{"formula": "Hf3Co6Al2In", "sg": "Immm", "xc": "PBEsol", "mixing energy relative to HfCo2Al and HfCo2In in the Fm-3m structure [meV atom⁻¹]": 4.173, "Poisson's ratio ν_H in the Hill approximation": 0.284, "polycrystalline longitudinal sound velocity [km/s]": 5.341, "S-wave velocity of the polycrystalline material [km/s]": 2.933, "Θ_D (elastic) [K]": 406.8}